Within r2SCAN, nitrogen in an interstitial position neighboring titanium incorporated on the hafnium sublattice ($\mathrm{N_{i}}$–$\mathrm{Ti_{Hf}}$) in monoclinic hafnium(IV) oxide (P2$_{1}$/c, #14) (M$_{tot}$ = 0 μ_B at q = +1, M$_{tot}$ = 1 μ_B at q = 0, metastable state at q = +1) (remark: one charge is never the lowest (negative U)) is found to have a ΔQ (+1/0) of 2.42 amu^½ Å and a largest single-atom relaxation between charge states +1 and 0 of 0.19 Å. A Hf atom (in C6H16HfN2O; bonded to O and 2 N, and to 2 O of the surface) of the adsorbed product of the step O-Hf(NEtMe)3* + O → O-HfO(NEtMe)2* + NEtMe (earlier: Hf(NEtMe)4 binds at O-H and loses NEtMe as HNEtMe) on hydroxylated α-cristobalite SiO$_{2}$(101) (single silanols, 4.9 OH/nm²) (surface coverage 0.61 nm⁻²) was studied in r2SCAN+rVV10 (remark: the product may have lower forms), where its Hf-O bond distance equals 1.87 Å, its smallest bond length d(Hf–N) equals 2.05 Å, its largest bond length d(Hf–N) equals 2.16 Å, its shortest Hf–O bond length to the surface equals 2.00 Å, its maximum Hf–O bond distance to the substrate equals 2.43 Å and its perpendicular height above the outermost heavy atom of the adsorbate-free substrate equals 1.1 Å.